Calculated properties

With DFT-PBEsol, we obtain for In3Al2P2As3 (R3m) a transverse speed of sound in a polycrystal of 2.672 km/s and an elastic Debye temperature of 304.0 K.
Calculations on InPS<sub>3</sub> (C2/m) with r²SCAN+D4 (remark: doubtful: it includes the strain energy of another functional's geometry) yield a formation energy of -0.29 eV/atom.
With PET-OMat-S (machine-learned potential), we obtain for ordered Si<sub>0.5</sub>Ge<sub>0.5</sub>N (Pmn2<sub>1</sub>) a shear modulus (Hill average) of 69.60 GPa, a Young's modulus (Hill average) of 171.4 GPa, a highest zone-centre vibration of the computed cell of 934.0 cm⁻¹, an energy of mixing from SiN and GeN in the Pnnm structure of -11.13 meV/atom, a Poisson's ratio (Hill average) of 0.232 and a longitudinal speed of sound in a polycrystal of 7.197 km/s.
With PET-MAD-S 1.6+D3(BJ) (machine-learned potential), we obtain for Al<sub>2</sub>CuKSe<sub>4</sub> (I-4) a lowest optical phonon at the zone centre (negative if imaginary) of 50.35 cm⁻¹.
With r²SCAN+SOC, we obtain for Sr2SnPbSi (Pm) a volume of 31.1 Å³/atom.
Calculations on Al<sub>2</sub>Bi<sub>3</sub>GaH<sub>3</sub>Rb<sub>3</sub> (R3) (uniaxial strain ε = +2% along [1-100]) with hybrid DFT (HSE06) yield a lowest optical phonon at the zone centre (negative if imaginary) of 45.67 cm⁻¹.
With SCAN+rVV10, we obtain for AuGaZr (F-43m) an electron effective mass of 0.50 m_e.
Calculations on Al<sub>6</sub>As<sub>5</sub>P (C222) (-0.75% equibiaxial strain in (001)) with DFT (r2SCAN) yield an energy relative to the unstrained cell of 0.996 meV/atom and a mean in-plane stress, positive in tension of -0.948 GPa.
With DFT (r2SCAN), we obtain for ordered InAs<sub>0.25</sub>Sb<sub>0.75</sub> (Pmm2) (under biaxial strain of +2% in the (001) plane, other dimensions fixed) a mean distance to the nearest neighbour of 2.785 Å, a shortest distance from Sb to its first shell of neighbours of 2.856 Å and a longest distance from Sb to its first shell of neighbours of 2.896 Å.
Calculations on As<sub>4</sub>In<sub>2</sub>Sr<sub>3</sub> (C2/m) with DFT (r2SCAN) (remark: doubtful) yield a hole mass (harmonic mean over directions) of 0.432 m_e.
With DFT-PBEsol, we obtain for Sc2S (P4/nmm) a lowest optical phonon at the zone centre (negative if imaginary) of 96.59 cm⁻¹.
With DFT-PBEsol, we obtain for tetragonal PbTiO3 (P4mm) (+3% biaxial strain in the (100) plane) an energy relative to the unstrained cell of 9.298 meV/atom and a mean in-plane stress, positive in tension of 3.638 GPa.
Calculations on BeSe<sub>3</sub>Zn<sub>2</sub> (Imm2) with AM05 (remark: doubtful: it includes the strain energy of another functional's geometry) yield a formation energy of -0.69 eV/atom.
Calculations on C<sub>6</sub>CrNb<sub>2</sub>TaV<sub>2</sub> (C2) with DFT-PBEsol (remark: not the ground state) yield a mean distance from Ta to its 6 nearest neighbours of 2.176 Å and a mean distance from Cr to its 6 nearest neighbours of 2.112 Å.
With DFT-PBEsol, we obtain for AlCuYZn (R3m) a resistivity times mean free path, ρλ (mean over directions) of 12.34 10⁻¹⁶ Ω m², a resistivity times mean free path, ρλ (in the basal plane) of 11.18 10⁻¹⁶ Ω m², a resistivity times mean free path, ρλ (along c) of 15.54 10⁻¹⁶ Ω m², a Poisson's ratio (Hill average) of 0.299, a longitudinal speed of sound in a polycrystal of 4.768 km/s and a transverse speed of sound in a polycrystal of 2.553 km/s.
With PET-OMAD-S (machine-learned potential), we obtain for Au<sub>3</sub>CaCu<sub>2</sub> (P6/mmm) a formation energy of -0.33 eV/atom.